Simulation summary

Compound, System, Theory, Remark, Result
InGaZnO4 in the amorphous state, "O atom (neighbours Ga at 1.86 Å (which has 4 O), Ga at 1.88 Å (4 O), In at 2.20 Å (5 O); 2.41 Å from the defect) at an O vacancy (charge +2; the missing O was bonded to 2 Ga and 1 Zn; nearest metals Ga at 1.6 Å, Zn at 1.9 Å, Zn at 2.5 Å, Ga at 2.8 Å and Zn at 3.1 Å)", HSE06 on r2SCAN geometries, such values missed their lab check; a learned potential made the glass; includes a lasting rearrangement of the glass, ¹⁷O quadrupole coupling C_Q (eQV_zz/h) 6.31 MHz; electric field gradient asymmetry parameter 0.28
HfO2 in the amorphous state, "reaction Hf-O + HCl → Hf-Cl + H-O of one molecule with one Hf-O bond, attack at the Hf of one HfO7 unit, 2.1 Å bond taken as typical, leaving O shared by 3 Hf at 110° and 118° to this bond", r2SCAN+rVV10, this method missed its lab check on reaction energies; a learned potential made the glass; other bonds change too; the search is unsure in glasses with a metal; the molecule falls apart with no barrier; the attacked bond doesn't fully break, reaction Gibbs energy at 25 °C and 1 bar partial pressure of each gas 2.11 eV; reaction Gibbs energy at 400 °C and 1 bar partial pressure of each gas 2.73 eV; reaction Gibbs energy at 900 °C and 1 bar partial pressure of each gas 3.52 eV